We ran r2SCAN meta-GGA on K2ZnH4 in Pnma and found that its electron mass (along a) is 0.60 m_e, its electron mass (along b) is 0.61 m_e and its electron mass (along c) is 1.9 m_e. We ran r²SCAN+U on LiMnNp2O8 in Cmmm and found that its electrons per atom (filled shells, O 2p) is 4.6 and its band centre from the valence band top (filled shells, O 2p) is -2.66 eV.